DFT results

Y3AlO6 (Cm, No. 8)
functional: PBE
formation energy: -3.28 eV per atom

Sn2Pb3Se4Te (I4mm)
functional: r²SCAN
remark: doubtful: it includes the strain energy of another functional's geometry
formation energy: -0.49 eV per atom

In2GaN2As (Imm2, No. 44)
functional: PBEsol
formation energy: -0.10 eV per atom

Cd3Ga8 (Immm)
functional: rev-vdW-DF2
remark: doubtful: it includes the strain energy of another functional's geometry
formation energy: 0.09 eV per atom

PdIrGeSi (Pmn21, No. 31)
functional: PBEsol
remark: doubtful: it includes the strain energy of another functional's geometry
formation energy: -0.57 eV per atom

Sr2TiLaO6 (Fm-3m, No. 225)
functional: revPBE
remark: doubtful: it includes the strain energy of another functional's geometry
formation energy: -2.71 eV per atom

Zr3CN2 (C2/m, No. 12), C2/m ordering, 50% unlike pairs
functional: PET-OMat-S (machine-learned potential)
formation energy: -1.56 eV per atom

Tl2VO2F (C2/m, No. 12)
functional: PBE+U
formation energy: -1.75 eV per atom

Al3P2Sb (P3m1, No. 156)
functional: PBEsol
formation energy: -0.35 eV per atom

Ti3W2Al11 (P4mm, No. 99)
functional: PBEsol
formation energy: -0.29 eV per atom

Pt4AgLiIn2 (P4/mmm, No. 123)
functional: revTPSS
remark: doubtful: it includes the strain energy of another functional's geometry
formation energy: -0.43 eV per atom

Ca3ReH7 (P63/mmc, No. 194)
functional: PET-OMat-S (machine-learned potential)
formation energy: -0.47 eV per atom